Calculated properties

According to HSE06@PBE, rutile germania (P42/mnm) has a calculated band gap of 2.96 eV. As measured, it has a band gap of 4.68 eV (rutile).
At the LDA level, antifluorite dipotassium oxide (+1.6% strain along the [111] axis, no transverse cell relaxation) shows a lowest optical phonon at the zone centre (negative if imaginary) of 160.0 cm⁻¹.
At the HSE level, ordered GaP0.25As0.5Sb0.25 (Pmm2) (remark: doubtful: the step to a band edge, which was taken from another method's bands, may not hold here) shows a calculated band gap of 1.05 eV.
According to GGA-PBE, P2TeO8 (Pnnm) (+3% isotropic strain within the (001) plane) has a volume of 13.6 Å³/atom.
According to GGA-PBE, LaBiAl2O6 (R3) has a volume of 11.3 Å³/atom.
According to HSE06@PBE, HfZr3O8 (P1) (+3% uniaxial strain along [001]) has a calculated band gap of 5.75 eV.
At the r²SCAN level, ordered GaP0.25As0.75 (Pmm2) shows a transverse speed of sound in a polycrystal of 3.180 km/s and an elastic Debye temperature of 373.6 K.
At the PBE+D3(BJ) level, NaLiClBr (R3m) (remark: doubtful: it includes the strain energy of another functional's geometry) shows an energy of formation of -1.85 eV/atom.
According to GGA-PBEsol, ordered Zr0.25Hf0.75Si (Pmm2) (keeping the ZrTi3Si4 lattice) has a density of states within about 0.2 eV of the Fermi level of 0.371 states/eV per atom.
According to SCAN, platinum silicide (P63/mmc) (remark: doubtful: it includes the strain energy of another functional's geometry) has an energy relative to the Pnma structure of 71.22 meV/atom.
According to GGA-PBE, Ba2TiSnO6 (P4/mmm) has a mean electron mass of 0.29 m_e.
At the Tersoff (force field) level, moissanite-6H (silicon carbide) (input structure: variant 2 in space group P63mc) shows an energy relative to the P3m1 structure of -489.9 meV/atom.
According to r²SCAN, IrNiCu (P3m1) (remark: doubtful: it includes the strain energy of another functional's geometry) has an energy of formation of 0.07 eV/atom.
According to PET-MAD-S 1.6 (machine-learned potential), AgNaCl2 (R-3m) has an energy of formation of -1.37 eV/atom.
According to GGA-PBE, Ti2N2O (Cmc21) has an energy of formation of -1.88 eV/atom.
According to GGA-PBE, AuCdSn2 (P-3m1) has an energy of formation of -0.09 eV/atom.